Calculated properties

compound & space group & system & theory & remark & log10 of the vacancies per host atom needed to trap half of the I (100 °C) & log10 of the vacancies per host atom needed to trap half of the I (400 °C) & log10 of the vacancies per host atom needed to trap half of the I (800 °C) \\
\hline
Al & Fm-3m & I trapped at a vacancy & r²SCAN+rVV10 on rescaled r²SCAN geometries & not checked against measurements; the small cell strains the interstitial, raising its energy & -54.8 & -29.9 & -18.3 \\